compound	space group	system	method	remark	result
cobalt	P63/mmc, no. 194	random distribution of interstitial hydrogen, c = 12.0/100 per lattice site, FM starting guess, static ions, averaged over current directions	LDA + Kubo-Greenwood on PBEsol geometries	not checked against measurements; the extrapolation to zero broadening is over 20% unsure; functionals differ widely on it	spin-up residual resistivity (spin parallel to the initial moments) 15 μΩ cm; spin-down residual resistivity (spin antiparallel to the initial moments) 16 μΩ cm
amorphous Co80Si20	-	melt-quenched, begun with parallel moments, atoms at rest	LDA + Kubo-Greenwood on PBEsol geometries	the same calculation in PBEsol missed its lab check on glasses; a learned potential made the glass	residual resistivity of one spin channel alone (spin parallel to the starting moments) 160 μΩ cm; residual resistivity of one spin channel alone (spin antiparallel to the starting moments) 250 μΩ cm
vanadium trialuminide	I4/mmm, no. 139	V randomly substituted for Al, D022 structure, 6.2 per 100 lattice sites, or 8% of the Al sites, begun with parallel moments, atoms at rest, averaged over directions	LDA + Kubo-Greenwood on PBEsol geometries	not checked against measurements; unreliable and perhaps mostly an artifact, as the method gives even the perfect crystal a sizable resistivity; the host has few or slow carriers, so it may be off severalfold	spin-up residual resistivity (spin parallel to the initial moments) 690 μΩ cm; spin-down residual resistivity (spin antiparallel to the initial moments) 690 μΩ cm
CoAl	Pm-3m	randomly placed Co atoms on Al sites, 6.1 per 100 lattice sites, or 12% of the Al sites, begun with parallel moments, atoms at rest, averaged over directions	PBEsol + Kubo-Greenwood	not checked against measurements	spin-up residual resistivity (spin parallel to the initial moments) 110 μΩ cm; spin-down residual resistivity (spin antiparallel to the initial moments) 480 μΩ cm
Al3Os2	I4/mmm, no. 139	Os randomly substituted for Al, 6.0 per 100 lattice sites, i.e. 10% of the Al sublattice, ferromagnetic initialization, static lattice, directionally averaged	r2SCAN + Kubo-Greenwood on PBEsol geometries	not checked against measurements; over 15% unsure, as the sampled cells differ; some moments ended antiparallel, which may not be the lowest order; this functional tends to overestimate metals' moments	spin-up residual resistivity (spin parallel to the initial moments) 470 μΩ cm; spin-down residual resistivity (spin antiparallel to the initial moments) 460 μΩ cm